{"compound": "tetragonal barium magnesium bismuth fluoride (BaMgBiF)", "space_group": "P4/nmm", "method": "r2SCAN shifted to the HSE06 gap + spin-orbit coupling", "refractive index at long wavelengths": 2.83, "electronic permittivity": 8.01, "refractive index at 589 nm": 3.43, "birefringence at long wavelengths": 0.157, "birefringence at 589 nm": 0.397, "onset of direct absorption at 1 per μm [eV]": 1.76}
{"compound": "trigonal strontium iridium oxide (SrIr2O6)", "space_group": "P-31m", "method": "r2SCAN", "shear modulus [GPa]": 41.0, "Young's modulus [GPa]": 109, "Poisson ratio": 0.33, "density [g/cm³]": 7.46, "hydrostatic bulk modulus [GPa]": 94.0, "universal anisotropy index": 0.87}
{"compound": "K2TeCl6", "space_group": "P21/c", "method": "r2SCAN+rVV10", "field gradient Vzz (K) [×10²¹ V/m²]": 0.53, "field gradient's asymmetry (K)": 0.89, "quadrupole coupling size (K) [MHz]": 0.779, "highest NQR line (K) [MHz]": 0.438, "field gradient Vzz (Te) [×10²¹ V/m²]": -1.26, "field gradient's asymmetry (Te)": 0.19}
{"compound": "Sr2B2S5", "space_group": "P1", "method": "r2SCAN+rVV10 shifted to the HSE06 gap", "refractive index at 589 nm (at 41° from a)": 1.92, "refractive index at 589 nm (at 46° from b)": 2.19, "refractive index at 589 nm (at 26° from c)": 2.23}
{"compound": "tetragonal intermetallic SrLa14Y", "space_group": "P4/mmm", "method": "r2SCAN", "mean Bader charge (Sr) [e]": 0.89, "mean Bader charge (La) [e]": -0.05, "mean Bader charge (Y) [e]": -0.15}
{"compound": "Ba2SrFe2O6", "space_group": "I4/mmm", "method": "r2SCAN+U", "distance to the next valence band of its spin [eV]": 0.00}
{"compound": "orthorhombic lanthanum platinum germanide (La2Pt2Ge)", "space_group": "Immm", "method": "r2SCAN", "shear modulus [GPa]": 30.8, "Young's modulus [GPa]": 84.3, "Poisson ratio": 0.37, "density [g/cm³]": 10.8, "hydrostatic bulk modulus [GPa]": 105, "universal anisotropy index": 0.43}
{"compound": "orthorhombic AsAu2Na4Sb", "space_group": "Amm2", "method": "r2SCAN", "quadrupole coupling size (As) [MHz]": 70.9, "highest NQR line (As) [MHz]": 35.5}